[PET-MAD-S 1.6 (machine-learned potential)] ordered In0.4Ga0.2Al0.4P in R3m: mean atomic volume = 22 A^3/atom
[DFT-PBEsol] copper (Cu), slab cut parallel to the (001) plane, about 11 Å thick, with nickel in place of the outermost copper (remark: doubtful): N(E) within ~0.2 eV of EF = 1.147 states/eV per atom
[DFT-PBEsol] zirconium(III) nitride (ZrN), slab cut parallel to the (10-10) plane, about 8 Å thick, with tantalum in place of the outermost zirconium: N(E) within ~0.2 eV of EF = 0.336 states/eV per atom
[MS2] HfTiGe2O8 in I-4m2 (remark: doubtful: it includes the strain energy of another functional's geometry): ΔHf = -2.6 eV atom⁻¹